LaErLi2Si2 in P-3m1 by DFT (PBEsol) => density of states within about 0.2 eV of the Fermi level 1.445 states/eV per atom, spin polarisation near the Fermi level -80.87 %, largest spin moment on one atom 2.631 μB
CoPdSi2 in P2_1, #4 by r2SCAN meta-GGA => density of states within about 0.2 eV of the Fermi level 0.408 states/eV per atom
Ge4SiC5 in R3m, #160, at 2 GPa by rev-vdW-DF2 => density of states within about 0.2 eV of the Fermi level 0.160 states/eV per atom
CoFe2Si in Fm-3m, #225 by PBEsol+SOC => density of states within about 0.2 eV of the Fermi level 1.171 states/eV per atom, largest spin moment on one atom 1.661 μB, largest orbital moment on one atom, in size 0.075 μB